Pb₃SSeTe (P3m1); PW91 (remark: doubtful); harmonic mean of the directional hole effective masses: 0.108 mₑ
LiSbTe2 (P-3m1); PBEsol; harmonic mean of the directional hole effective masses: 0.271 mₑ; polycrystalline shear modulus in the Voigt-Reuss-Hill approximation: 21.27 GPa; Hill-averaged Young's modulus: 53.04 GPa; elastic stiffness constant C11: 67.80 GPa; elastic stiffness constant C12: 24.30 GPa
scandium aluminum oxide ScAlO₃ (R3c); PBEsol; harmonic mean of the directional hole effective masses: 1.074 mₑ
Zn7CdS4Se3Te (Pm); PBEsol; harmonic mean of the directional hole effective masses: 0.287 mₑ
hafnium zirconium chloride HfZrCl₈ (P2); PBE+D3(BJ) (remark: doubtful); harmonic mean of the directional hole effective masses: 2.027 mₑ
BaSrScTaO6 (F-43m); PW91 (remark: doubtful); harmonic mean of the directional hole effective masses: 1.325 mₑ
tin oxide SnO (Pmn2₁), isolated sheet, 2 monolayers; GLLB-SC; harmonic mean of the directional hole effective masses: 3.515 mₑ
indium scandium gallium nitride In₂ScGa₃N₆ (Cm); PBEsol; harmonic mean of the directional hole effective masses: 0.421 mₑ
yttrium scandium aluminum nitride YSc₂Al₃N₆ (Cm); LDA; harmonic mean of the directional hole effective masses: 0.673 mₑ
Mo₂S₃Se (Pm); r²SCAN; harmonic mean of the directional hole effective masses: 0.771 mₑ
Ba₄Sc₂TaNbO₁₂ (I4/mmm); optB88-vdW (remark: doubtful); harmonic mean of the directional hole effective masses: 1.722 mₑ
magnesium tantalum vanadium oxide MgTaVO₆ (Amm2); r²SCAN (remark: doubtful); harmonic mean of the directional hole effective masses: 3.168 mₑ